DFT results

r²SCAN+U run on double perovskite Ca₂FeOsO₆ (P2₁/c) finished: mean spins with what they induce (Fe) = 5 μB, mean spins with what they induce (Os) = 3 μB
r²SCAN+rVV10 run on C₈H₉F₈N₄NiSb (P4/nmm) finished: mean spins with what they induce (Ni) = 2 μB
r2SCAN run on ZrCr2Al4 (I4/mmm) finished: mean spins with what they induce (Cr) = 2.64 μB
r2SCAN run on MgMnSbO₆ (P3̄1c) finished: mean spins with what they induce (Mn) = 1.99 μB
r2SCAN run on Ni₂RuCu (P4/mmm) finished: mean spins with what they induce (Ni) = 0.34 μB, mean spins with what they induce (Ru) = 0.28 μB
r²SCAN+U run on Fr₂NaMoF₆ (Fm3̄m) finished: mean spins with what they induce (Mo) = 3 μB
r²SCAN+U run on Na2WF7 (C2/c) finished: mean spins with what they induce (W) = 1 μB
r2SCAN run on ScRu₄ZnGa₂ (P4/mmm) finished: mean spins with what they induce (Ru) = 0.48 μB